| Formula | System | Theory | Remark | Result |
|---|---|---|---|---|
| ZrO2:Ca (Pca2₁, 3.12% cation-site substitution, 1.56% of O sites vacant for charge balance) | (111) film, ε_xx = ε_yy = -1%, single SQS cell (Zr31CaO63) | DFT-PBEsol | not checked against measurements | direction-averaged clamped-strain static permittivity 25.8; static dielectric constant normal to the film at fixed strain 26.9; orientationally averaged ε_∞ 5.44; static dielectric tensor component ε_11 at fixed strain, with 1 along the long axis a 22.0; clamped static relative permittivity along b 27.2; static dielectric tensor component ε_33 at fixed strain, with 3 along the polar axis c 28.1 |
| tetragonal (P42/nmc) phase of Hf0.5Zr0.5O2 doped with Sr on 9.38% of cation sites, with 4.69% of the O sites vacant for charge compensation | zero pressure, one Zr15Hf14Sr3O61 SQS | DFT-PBEsol | the same calculation in r2SCAN+rVV10 missed its lab check; the tetragonal cell is distorted, and is tetragonal only on average; the cell is held, and may deform if free; nearer to cubic than to tetragonal | direction-averaged clamped-strain static permittivity 36.5; smallest principal value of ε_r^S (static) 27.1; intermediate principal component of the static permittivity tensor (clamped) 33.6; maximum principal static dielectric constant, strain-clamped 48.7 |